Calculations on lithium niobium oxide (LiNbO3) (#161) (LiNbO3-type, equibiaxial tensile strain in the (11-20) plane, relaxed along the plane normal) with RPBE (remark: not checked against measurements; the structure may change to another form before the highest stress; in r2SCAN an instability sets in before the peak) yield an ideal biaxial strength (first peak of the true stress) of 8.51 GPa and an engineering biaxial strain at the peak stress of 11.4 %.